Simulation summary

formula; space group; method; temperature derivative of the energy gap near 300 K at constant lattice parameters [meV/K]; clamped-ion dielectric permittivity within GGA-PBEsol; ε_static at the PBEsol level; PBEsol mean polar optical phonon energy [meV]
MgNH; P4/nmm; GGA-PBEsol; -0.712; 3.7; 6.6; 80